Calculated properties

r2SCAN predicts that YTa2Pd9 (space group P4/mmm) has a mean Bader basin volume (Y) of 13.0 Å³, a mean Bader basin volume (Ta) of 13.3 Å³ and a mean Bader basin volume (Pd) of 16.7 Å³.
r2SCAN+rVV10 predicts that Re2O3Cl7 (space group P21/c) has a mean Bader basin volume (Re) of 11.2 Å³, a mean Bader basin volume (O) of 15.4 Å³ and a mean Bader basin volume (Cl) of 27.9 Å³.
r2SCAN gives NaLi2CuH4 (space group I-42m) a mean Bader basin volume (Na) of 9.3 Å³, a mean Bader basin volume (Li) of 3.7 Å³, a mean Bader basin volume (Cu) of 18.0 Å³ and a mean Bader basin volume (H) of 11.1 Å³.
r2SCAN+rVV10 gives In4GeSb2Te (space group I-42m) a mean Bader basin volume (In) of 27.2 Å³, a mean Bader basin volume (Ge) of 30.8 Å³, a mean Bader basin volume (Sb) of 41.5 Å³ and a mean Bader basin volume (Te) of 45.0 Å³.
r2SCAN predicts that La2Au4AlGe3 (space group P-4m2) has a mean Bader basin volume (La) of 22.3 Å³, a mean Bader basin volume (Au) of 25.3 Å³, a mean Bader basin volume (Al) of 9.3 Å³ and a mean Bader basin volume (Ge) of 17.9 Å³.
r2SCAN predicts that Ca3Ag8 (space group C2/m) has a mean Bader basin volume (Ca) of 14.4 Å³ and a mean Bader basin volume (Ag) of 25.0 Å³.
r2SCAN+rVV10 predicts that ordered Na1.5Li0.5NpSe3 (space group C2/m) has a mean Bader basin volume (Na) of 9.5 Å³, a mean Bader basin volume (Li) of 4.2 Å³, a mean Bader basin volume (Np) of 20.1 Å³ and a mean Bader basin volume (Se) of 37.8 Å³.
r2SCAN predicts that CaPdCuP2 (space group I-4m2) has a mean Bader basin volume (Ca) of 12.7 Å³, a mean Bader basin volume (Pd) of 17.8 Å³, a mean Bader basin volume (Cu) of 12.7 Å³ and a mean Bader basin volume (P) of 18.5 Å³.
r2SCAN predicts that MnAu2 (space group Cmcm) has a mean Bader basin volume (Mn) of 11.3 Å³ and a mean Bader basin volume (Au) of 19.6 Å³.
r2SCAN predicts that Ca2Ni4AlP3 (space group P-4m2) has a mean Bader basin volume (Ca) of 12.1 Å³, a mean Bader basin volume (Ni) of 14.4 Å³, a mean Bader basin volume (Al) of 7.3 Å³ and a mean Bader basin volume (P) of 18.6 Å³.
r2SCAN gives Mg2SnO4 (space group Pbam) a mean Bader basin volume (Mg) of 4.8 Å³, a mean Bader basin volume (Sn) of 9.8 Å³ and a mean Bader basin volume (O) of 14.6 Å³.
r2SCAN predicts that CuAu2Zn6 (space group Immm) has a mean Bader basin volume (Cu) of 14.7 Å³, a mean Bader basin volume (Au) of 21.8 Å³ and a mean Bader basin volume (Zn) of 13.9 Å³.
r2SCAN predicts that La12Zn5In (space group Immm) has a mean Bader basin volume (La) of 31.3 Å³, a mean Bader basin volume (Zn) of 28.4 Å³ and a mean Bader basin volume (In) of 45.3 Å³.
r2SCAN gives La2Rh3CuP4 (space group P-4m2) a mean Bader basin volume (La) of 19.8 Å³, a mean Bader basin volume (Rh) of 17.0 Å³, a mean Bader basin volume (Cu) of 12.7 Å³ and a mean Bader basin volume (P) of 16.7 Å³.
r2SCAN gives Tb2BiO2 (space group I4/mmm) a mean Bader basin volume (Tb) of 16.0 Å³, a mean Bader basin volume (Bi) of 44.0 Å³ and a mean Bader basin volume (O) of 12.9 Å³.
r2SCAN gives Lu6Co2Ga (space group Immm) a mean Bader basin volume (Lu) of 19.6 Å³, a mean Bader basin volume (Co) of 23.9 Å³ and a mean Bader basin volume (Ga) of 33.0 Å³.
r2SCAN gives Nb9Co4Ge (space group I4/mcm) a mean Bader basin volume (Nb) of 15.8 Å³, a mean Bader basin volume (Co) of 14.4 Å³ and a mean Bader basin volume (Ge) of 17.9 Å³.
r2SCAN+U gives CrSb(SeO3)4 (space group P21/c) a mean Bader basin volume (Cr) of 7.6 Å³, a mean Bader basin volume (Sb) of 8.9 Å³, a mean Bader basin volume (Se) of 16.0 Å³ and a mean Bader basin volume (O) of 14.9 Å³.
r2SCAN gives CsRbMgPb (space group P21/m) a mean Bader basin volume (Cs) of 46.9 Å³, a mean Bader basin volume (Rb) of 35.8 Å³, a mean Bader basin volume (Mg) of 22.3 Å³ and a mean Bader basin volume (Pb) of 81.3 Å³.
r2SCAN predicts that ZnGa3 (space group Pm-3m) has a mean Bader basin volume (Zn) of 15.3 Å³ and a mean Bader basin volume (Ga) of 17.4 Å³.
r2SCAN gives Nb2Mn3Fe (space group C2) a mean Bader basin volume (Nb) of 15.8 Å³, a mean Bader basin volume (Mn) of 13.3 Å³ and a mean Bader basin volume (Fe) of 13.9 Å³.
r2SCAN+rVV10 gives LaCeSe3 (space group Pnma) a mean Bader basin volume (La) of 21.5 Å³, a mean Bader basin volume (Ce) of 21.0 Å³ and a mean Bader basin volume (Se) of 31.7 Å³.
r2SCAN predicts that Rb3Lu(BO3)2 (space group P-3m1) has a mean Bader basin volume (Rb) of 24.8 Å³, a mean Bader basin volume (Lu) of 12.0 Å³, a mean Bader basin volume (B) of 1.7 Å³ and a mean Bader basin volume (O) of 16.3 Å³.
r2SCAN+rVV10 gives Sr2BiF (space group Cmce) a mean Bader basin volume (Sr) of 21.1 Å³, a mean Bader basin volume (Bi) of 62.8 Å³ and a mean Bader basin volume (F) of 17.0 Å³.